DFT results

barium yttrium chromium oxide BaYCrO$_{4}$ (Pnma, orthorhombic)
functional: r²SCAN+U
dE_g/dP: -2.2 meV/GPa
calculated band gap volume deformation potential: 0.32 eV
calculated a$_{V}$ (lowest direct gap): 0.32 eV
d ln μ/d ln V of the magnetic moment μ: 0.22
K: 143 GPa

PbFe$_{2}$(AsO$_{4}$)$_{2}$(OH)$_{2}$ (C2/m, monoclinic)
functional: r²SCAN+U shifted to the HSE06 gap
direct absorption edge (α = 1 μm⁻¹): 3.39 eV
calculated absorption onset energy minus bandgap: 0.17 eV
direct absorption edge (α = 10 μm⁻¹): 3.62 eV
direct absorption coefficient at 589 nm: 0.00 per μm
ideal solar cell efficiency for a 0.5 μm thick absorber with direct absorption only: 1.7 %

Mo-Rh-Pd compound Mo$_{2}$Rh$_{9}$Pd (P4/mmm, tetragonal)
functional: DFT (r2SCAN)
real dielectric function ε$_{1}$(633 nm): -26
ε″(633 nm): 45

lanthanum iridium telluride La$_{2}$IrTe (R$\bar{3}$m, rhombohedral)
functional: r²SCAN+rVV10
N(E$_{F}$) including spin-orbit coupling: 0.68 per eV per atom